First-principles data

Crystal & Symmetry & Method & Remark & Result \\
\hline
Nb4Rh4SbP3 & P-43m & PBEsol & doubtful: two programs disagree under PBEsol & electronic density of states near the Fermi level (within about 0.4 eV) 0.867 states/eV per atom \\
TaRu3AlZn & I4/mmm, No. 139 & r2SCAN+SOC & - & electronic density of states near the Fermi level (within about 0.4 eV) 0.607 states/eV per atom \\
Mg6NiPtPd4 & I4/mmm, No. 139 & LDA & - & electronic density of states near the Fermi level (within about 0.4 eV) 0.314 states/eV per atom \\
TiCu3 & Pm-3m, No. 221 & WC & - & electronic density of states near the Fermi level (within about 0.4 eV) 1.338 states/eV per atom; DOS spin polarization near EF 15.64 %; largest atomic spin magnetic moment 0.568 Bohr magnetons \\